Computed values

We ran HSEsol on Mo2WSe6 [No. 187] and found that its calculated smallest direct gap is 1.695 eV.
We ran PBEsol on Mg2BaP2O8 [No. 147] and found that its calculated smallest direct gap is 4.912 eV.